Calculated properties

Within HSE06, the (110) surface of MnNi2Ga3 (space group P4/mmm) (7.7 Å film) is found to have a work function of 4.64 eV.
Within PBEsol, the Ti2CrZn(110) surface (space group P4/mmm, no. 123) (thickness t = 10.8 Å) is found to have a work function of 4.49 eV.